Q: What does r2SCAN-D4//ωB97X-D3(BJ) give for the gas-phase dissociation SiF3(hfac) → SiF3 + hfac (hfac: hexafluoroacetylacetonato) (remark: not checked against measurements)?
A: The bond dissociation energy at 0 K is 4.42 eV.

Q: What does r2SCAN-D4//ωB97X-D3(BJ) give for the gas-phase dissociation ZrCl2(NEt2) → ZrCl2 + NEt2 (remark: not checked against measurements)?
A: The bond dissociation energy at 0 K is 3.94 eV.

Q: What does B2GP-PLYP-D3(BJ)//ωB97X-D3(BJ) give for the GeCl3 + F channel of gas-phase GeFCl3 dissociation (remark: not checked against measurements)?
A: The bond dissociation energy at 0 K is 5.08 eV.

Task: estimate the r2SCAN-D4//ωB97X-D3(BJ) result for homolytic Ga–allyl bond cleavage in gas-phase Ga(allyl) (remark: not checked against measurements).
Answer: bond dissociation energy at 0 K 2.18 eV